Computed values

DFT-r2SCAN predicts that Sc2Ni3GeSi4 (#72) has a V/N of 14.2 A^3/atom.